{"formula": "monolayer PtSe₂ supported by a polar CuBiP₂S₆ monolayer", "case": "√3×√3 on 1×1 cells, rotated by 30°, the polar layer strained to fit, the polar layer's dipole towards PtSe2, which lies on its side with the Cu", "xc": "optB86b-vdW", "remark": "not checked against measurements", "vacuum-aligned CBM of PtSe₂ (vacuum reference below the polar layer) [eV]": -4.786}